Crystal & Method & Remark & k_hop per path along the easiest direction (T = 25 °C) [s⁻¹] & k_hop per path along the easiest direction (T = 100 °C) [s⁻¹] & k_hop per path along the easiest direction (T = 250 °C) [s⁻¹] & k_hop per path along the easiest direction (T = 400 °C) [s⁻¹] \\
\hline
isolated Pt_ad on θ-TaN(0001) (clean, Ta termination) & transition-state theory on rev-vdW-DF2 & the same calculation in r2SCAN+rVV10 missed its lab check on barriers & 960 & 72000 & 9.9e+06 & 1.5e+08 \\
lone Ni adatom on TiN(111) with a complete NH adlayer where the next N atoms would sit & transition-state theory on r2SCAN+rVV10 & this method missed its lab check on barriers; an idealized termination; the prefactor is assumed, and may be tenfold off & 5.5e-07 & 0.0047 & 150 & 51000 \\